DFT results

We ran DFT-HSE06 on intermetallic Nb₃Ru₄Ni (space group #139) and found that its total magnetic moment per atom is 0.13 Bohr magnetons per atom.